Computed values

compound  space group  functional  remark  Ca₂MgSe₃–Sr₂MgSe₃ mixing energy (Immm endmembers as reference) [meV/atom]
Mg₂CaSr₃Se₆  C2  r2SCAN  doubtful: the cell and its end members may not have kept one structure  4.871